First-principles data

Q: What does r2SCAN+rVV10 give for initially bare Cu(110), after adsorbing 8.4 H per nm² (0.72 nm² cell) (remark: from a provisional projection)?
A: The mean ICOHP of the intact Cu–Cu back bonds before modification, for surface Cu bonded to 1 H of the added atoms is -0.88 eV and the mean ICOHP of the intact Cu–Cu back bonds after modification, for surface Cu bonded to 1 added H is -0.80 eV.